| Compound | Space group | System | Functional | Remark | ⁶¹Ni isotropic hyperfine coupling constant a_iso [MHz] |
|---|---|---|---|---|---|
| 3C-SiC | F-43m | Ni on Si's site, 3C polytype, charge 0, spin 1, about Cs symmetry, nucleus: Ni with 4 C at 1.95 to 1.96 Å, part of the defect and with the most spin | DD-PBE0 on HSE06 geometries | transition-metal guests' couplings missed their lab check; much of the isotropic part may be the PAW potential's error; the orbital term is left out, and may be large | 30.9 |